Calculated properties

According to r²SCAN+U (on a learned potential's structures, which DFT didn't relax again where its forces were small, with any size correction from that potential's own relaxations), columbite-type zinc metavanadate (remark: here with no correction for the supercell's size) has a diffusion barrier of interstitial hydrogen along the most favourable path of 0.799 eV. According to r²SCAN (on a learned potential's structures, which DFT didn't relax again where its forces were small, with any size correction from that potential's own relaxations), Mg₃TiO₂(BO₃)₂ (Pmc2₁, orthorhombic) (ion: H, by: interstitial, directions: 1) has a diffusion barrier of interstitial hydrogen along the most favourable path of 0.07 eV.